Computed values

Q: What does r2SCAN+rVV10 give for KAg2SbS4 in I-42m, #121?
A: The shortest Sb–S distance is 2.35 Å, the shortest Ag–S distance is 2.59 Å and the shortest K–S distance is 3.20 Å.

Task: estimate the DFT (r2SCAN) result for LiTaSiO5 in C2/c.
Answer: shortest Si–O distance 1.63 Å, shortest Li–O distance 1.91 Å and shortest Ta–O distance 1.95 Å